Calculated properties

## HF-treated Si(110) (starting termination of one H per top Si, uptake of 4.8 HF per nm²), recoil ejection of SiF3 from the surface, kick along the outward normal to the group SiF3 as a whole, which has 1 Si-Si bond to the surface and whose Si lies 1.43 Å below the highest atom, 1.25 nm² cell at 0 K
r2SCAN molecular dynamics results
remark: not checked against measurements
estimated kinetic energy of outward center-of-mass motion of escaped SiF3 for a recoil of 5.905 eV: 0.09 eV